Compound; Functional; Remark; Formation energy w.r.t. BH3(g) + H2(g) [eV]
BH2 adsorbate on Pt(111); r2SCAN+rVV10//rev-vdW-DF2; "the same calculation in rev-vdW-DF2 missed its lab check; some starts fell apart, so it may be short-lived"; -2.43